ordered Sc₂Mg₀.₅Zn₀.₅Pd [R3̄m]; r2SCAN meta-GGA; formation energy per atom -0.54 eV atom⁻¹
TaVAl [Amm2]; r2SCAN meta-GGA; formation energy per atom -0.26 eV atom⁻¹
BaCa₁₁ [P6/mmm]; r2SCAN meta-GGA; formation energy per atom 0.03 eV atom⁻¹
CsMnInF6 [Imma]; r2SCAN+U; formation energy per atom -2.96 eV atom⁻¹
CsTlMgBr4 [P21/m]; r2SCAN+rVV10; formation energy per atom -1.59 eV atom⁻¹
K2Co(OH)6 [R-3]; r2SCAN+U; formation energy per atom -1.27 eV atom⁻¹
C₁₃H₁₃ClN₄O [P1̄]; r2SCAN+rVV10; formation energy per atom -0.11 eV atom⁻¹
La₅Si₂ [C2/c]; r2SCAN meta-GGA; formation energy per atom -0.50 eV atom⁻¹
O₃PbS₂ [Pbca]; r2SCAN+rVV10; formation energy per atom -1.21 eV atom⁻¹ [experiment: formation enthalpy -661.3 kJ/mol (298.15 K)]
Pt₃Sr₅ [P4/ncc]; r2SCAN meta-GGA; formation energy per atom -0.77 eV atom⁻¹
Nb₃Si₃V₂ [P6₃/mcm]; r2SCAN meta-GGA; formation energy per atom -0.68 eV atom⁻¹
Ba3Zn5 [P63/mmc]; r2SCAN meta-GGA; formation energy per atom -0.21 eV atom⁻¹
La2ScPt4Sn3 [P-4m2]; r2SCAN meta-GGA; formation energy per atom -1.05 eV atom⁻¹
H₂Mn₃O₁₆P₄Sr₂ [P2₁/c]; r2SCAN+U; formation energy per atom -2.57 eV atom⁻¹
Br₆In₂Np [P2₁/c]; r2SCAN+rVV10; formation energy per atom -1.26 eV atom⁻¹
Cs3RbAu2P2 [Pm]; r2SCAN+rVV10; formation energy per atom -0.58 eV atom⁻¹